OsB2 [P63/mmc] / WC / D(E) averaged from about 0.2 eV below to about 0.2 eV above E<sub>F</sub>: 0.334 states/eV per atom
tetragonal Pd<sub>5</sub>Cu [P4/mmm, #123] / vdW-DF-cx / D(E) averaged from about 0.2 eV below to about 0.2 eV above E<sub>F</sub>: 1.767 states/eV per atom
rhombohedral Nb<sub>2</sub>AuC [R-3m, #166], +0.5% (10-10) biaxial strain / PBEsol / D(E) averaged from about 0.2 eV below to about 0.2 eV above E<sub>F</sub>: 0.489 states/eV per atom / avg. Fermi velocity v<sub>F</sub>: 4.863 10⁵ m/s / energy relative to the unstrained structure: 0.798 meV/atom / ⟨σ<sub>∥</sub>⟩ (tension positive): 1.795 GPa
cubic Ti<sub>3</sub>Sn [Pm-3m, #221], +0.5% axial strain in the [111] direction / WC / D(E) averaged from about 0.2 eV below to about 0.2 eV above E<sub>F</sub>: 1.502 states/eV per atom
CaAuSb [P63mc], -1.2% uniaxial strain along [1-100] / revTPSS / D(E) averaged from about 0.2 eV below to about 0.2 eV above E<sub>F</sub>: 0.121 states/eV per atom
tetragonal AgBPbO<sub>4</sub> [I-4, #82], in the unit cell of AgBGeO<sub>4</sub> / r²SCAN+rVV10 / D(E) averaged from about 0.2 eV below to about 0.2 eV above E<sub>F</sub>: 0.219 states/eV per atom
Ti2NbCN2 [Imm2] / AM05 / D(E) averaged from about 0.2 eV below to about 0.2 eV above E<sub>F</sub>: 0.372 states/eV per atom
CaZn2GaSi [I4mm], on the lattice of SrZn2GaSi / r²SCAN+SOC / D(E) averaged from about 0.2 eV below to about 0.2 eV above E<sub>F</sub>: 0.216 states/eV per atom
cubic NiCu [Pm-3m, #221] / HSE06 / D(E) averaged from about 0.2 eV below to about 0.2 eV above E<sub>F</sub>: 0.539 states/eV per atom / spin polarization P close to the Fermi level: -55.74 % / maximum site-projected spin moment: 0.775 μ_B
Ti3AuAl2 [P4/mmm], on the lattice of Ti3CuAl2 / LDA / D(E) averaged from about 0.2 eV below to about 0.2 eV above E<sub>F</sub>: 0.869 states/eV per atom
orthorhombic Ru<sub>2</sub>Rh<sub>2</sub>Co [Immm, #71] / optB88-vdW / D(E) averaged from about 0.2 eV below to about 0.2 eV above E<sub>F</sub>: 1.169 states/eV per atom / spin polarization P close to the Fermi level: 1.68 % / maximum site-projected spin moment: 0.817 μ_B
tetragonal Ge<sub>2</sub>SiC [P-4m2, #115] / LDA / D(E) averaged from about 0.2 eV below to about 0.2 eV above E<sub>F</sub>: 0.065 states/eV per atom
Ba2TiTaO6 [Fm-3m] / HSE06 / D(E) averaged from about 0.2 eV below to about 0.2 eV above E<sub>F</sub>: 0.169 states/eV per atom
tetragonal WPt<sub>2</sub>Cu [P4/mmm, #123], -0.75% (100) biaxial strain / r2SCAN / D(E) averaged from about 0.2 eV below to about 0.2 eV above E<sub>F</sub>: 0.429 states/eV per atom / avg. Fermi velocity v<sub>F</sub>: 5.740 10⁵ m/s / energy relative to the unstrained structure: 2.186 meV/atom / ⟨σ<sub>∥</sub>⟩ (tension positive): -3.416 GPa
tetragonal Ni<sub>2</sub>B [I4/mcm, #140], +2% (001) biaxial strain / PBEsol / D(E) averaged from about 0.2 eV below to about 0.2 eV above E<sub>F</sub>: 0.671 states/eV per atom / energy relative to the unstrained structure: 10.21 meV/atom / ⟨σ<sub>∥</sub>⟩ (tension positive): 9.201 GPa
Ta3NbNi2 [Fmm2] / OFR2 / D(E) averaged from about 0.2 eV below to about 0.2 eV above E<sub>F</sub>: 0.998 states/eV per atom
Zr2As [P-62m] / HSE06 / D(E) averaged from about 0.2 eV below to about 0.2 eV above E<sub>F</sub>: 0.544 states/eV per atom / arithmetic mean of the Voigt and Reuss shear moduli: 74.34 GPa / E<sub>VRH</sub>: 189.6 GPa / C<sub>11</sub>: 233.9 GPa / C<sub>12</sub>: 100.7 GPa / C<sub>13</sub>: 93.21 GPa
YNiAl [P-62m] / HSE03+SOC / D(E) averaged from about 0.2 eV below to about 0.2 eV above E<sub>F</sub>: 0.650 states/eV per atom
orthorhombic Zr<sub>2</sub>Ta<sub>2</sub>CoIrSi<sub>4</sub> [C222, #21] / BEEF-vdW / D(E) averaged from about 0.2 eV below to about 0.2 eV above E<sub>F</sub>: 0.891 states/eV per atom / spin polarization P close to the Fermi level: -8.63 % / maximum site-projected spin moment: 0.919 μ_B
cubic InGa<sub>2</sub>Sn [Fm-3m, #225] / r2SCAN (remark: doubtful) / D(E) averaged from about 0.2 eV below to about 0.2 eV above E<sub>F</sub>: 0.375 states/eV per atom
cubic CaAl<sub>3</sub> [Fm-3m, #225] / HSE06 (remark: doubtful) / D(E) averaged from about 0.2 eV below to about 0.2 eV above E<sub>F</sub>: 0.557 states/eV per atom / avg. Fermi velocity v<sub>F</sub>: 8.931 10⁵ m/s
MgSe2 [R-3m], +1.2% biaxial strain in the (0001) plane / LDA / D(E) averaged from about 0.2 eV below to about 0.2 eV above E<sub>F</sub>: 0.138 states/eV per atom / energy relative to the unstrained structure: 1.948 meV/atom / ⟨σ<sub>∥</sub>⟩ (tension positive): 1.053 GPa
cubic Nb<sub>6</sub>IrNi [Pm-3, #200] / HSE06 / D(E) averaged from about 0.2 eV below to about 0.2 eV above E<sub>F</sub>: 0.465 states/eV per atom / arithmetic mean of the Voigt and Reuss shear moduli: 99.54 GPa / E<sub>VRH</sub>: 260.0 GPa / C<sub>11</sub>: 427.2 GPa / C<sub>12</sub>: 121.6 GPa / C<sub>44</sub>: 74.21 GPa
tetragonal TaMo<sub>3</sub> [P4/mmm, #123] / TM / D(E) averaged from about 0.2 eV below to about 0.2 eV above E<sub>F</sub>: 0.499 states/eV per atom / avg. Fermi velocity v<sub>F</sub>: 6.669 10⁵ m/s